Computed values

AgInTeS (No. 9), Mn(In) center, in the growth that favours it most; r2SCAN+rVV10 with HSE06 band edges (remark: further charges may be stable); formation energy with Fermi level at valence band top (charge -1): 1.40 eV
CaMg₃SiN₄ (No. 88), Mn(Mg) center, site 16f at 0.02 0.09 0.06, in the growth that favours it most; r2SCAN with HSE06 band edges; formation energy with Fermi level at valence band top (charge +1): -1.04 eV; formation energy with Fermi level at valence band top (charge 0): 0.53 eV